Computed values

Calculations on the oxygen vacancy after NH addition in the near-interface region of an all-amorphous SiO₂-on-InGaZnO₄ stack (model #2) (at a depth of 3.2 Å in amorphous InGaZnO₄ from interface 1) with DFT-HSE06 (remark: one site in one model; a nearby site is lower; a lower state of another sort isn't counted; a lower structure may be missing; the passivant doesn't stay bonded at the defect; not checked against measurements) yield an energy released on attaching a gas-phase NH radical with EF midway between the VBM and CBM of amorphous InGaZnO₄ of 3.37 eV.
Calculations on V_O+NH near the interface of amorphous Al₂O₃ on amorphous InGaZnO₄ (at a depth of 1.5 Å in amorphous InGaZnO₄ from interface 1) with DFT-r2SCAN (remark: one site in one model; a nearby site is lower; a lower state of another sort isn't counted; a lower structure may be missing; not checked against measurements) yield an Eb (positive if bound) relative to an isolated NH radical at fixed charge +2 of 3.13 eV, an energy released on attaching a gas-phase NH radical with EF midway between the VBM and CBM of amorphous InGaZnO₄ of 3.13 eV and a NH binding energy in the n-type limit (εF at the CBM of amorphous InGaZnO₄, isolated-radical reference, positive means bound) of 4.20 eV.
Calculations on V_O+NH near the interface of amorphous HfO₂ on amorphous In₂O₃ (at a depth of 1.3 Å in amorphous In₂O₃ from interface 1) with HISS (remark: one site in one model; a nearby site is lower; a lower state of another sort isn't counted; a lower structure may be missing; not checked against measurements) yield a NH binding energy in the n-type limit (εF at the CBM of amorphous In₂O₃, isolated-radical reference, positive means bound) of 2.71 eV.